Calculated properties

Ta2C [P-3m1], Hf impurity, rich limits set by the pure elements or spontaneous vacancies, ignoring other compounds / PBEsol on r2SCAN geometries (remark: the same calculation in r2SCAN missed its lab check) / equilibrium Ea for Ta-vacancy-assisted diffusion from the ground-state site, Ta-rich 8.89 eV / equilibrium activation energy for diffusion by the Ta vacancy mechanism, relative to its most stable site (C-rich limit) 7.89 eV